Simulation summary

r2SCAN+rVV10 predicts that a shorted capacitor of polar (Pca21) Hf0.5Zr0.5O2 (001) between W(110) electrodes (8 cation planes thick, ordered alloy, bcc W strained to fit the film, abrupt single-domain model, polarization counted from cubic fluorite, with V in place of all the outermost cations and 1/2 O added for each outermost cation at its top interface, polarized toward the top interface, at the interface that the polarization points away from) (remark: not checked against measurements) has an areal density of contacts from the film's O to the electrode's W of 18.9 per nm², a shortest length of contacts from the film's O to the electrode's W of 2.05 Å, a mean length of contacts from the film's O to the electrode's W of 2.17 Å, an areal density of contacts from the film's Hf to the electrode's W of 15.1 per nm², a shortest length of contacts from the film's Hf to the electrode's W of 2.96 Å and a mean length of contacts from the film's Hf to the electrode's W of 3.53 Å. r2SCAN+rVV10 gives a ferroelectric o-phase (Pca21) ZrO₂ (001) layer between two grounded W (110) contacts (8 cation planes thick, bcc W strained to fit the film, abrupt single-domain model, polarization counted from cubic fluorite, with 1/2 O removed and 1/2 N added for each outermost cation at its top interface, polarized away from the top interface, at the interface that the polarization points toward) (remark: not checked against measurements) an areal density of contacts from the film's O to the electrode's W of 8.8 per nm², a shortest length of contacts from the film's O to the electrode's W of 2.01 Å, a mean length of contacts from the film's O to the electrode's W of 2.08 Å, an areal density of contacts from the film's Zr to the electrode's W of 28.8 per nm², a shortest length of contacts from the film's Zr to the electrode's W of 2.83 Å and a mean length of contacts from the film's Zr to the electrode's W of 3.25 Å.